Co2SmP2 in I4/mmm by r²SCAN => mean imaginary part of the interband dielectric function from 800 to 2500 nm 21
PtPd8Sb2 in Immm by r²SCAN => mean imaginary part of the interband dielectric function from 800 to 2500 nm 44
Pd5Sr2Sb2 in P4/mmm by r²SCAN => mean imaginary part of the interband dielectric function from 800 to 2500 nm 17
NiBaSi3 in I4mm by r²SCAN => mean imaginary part of the interband dielectric function from 800 to 2500 nm 30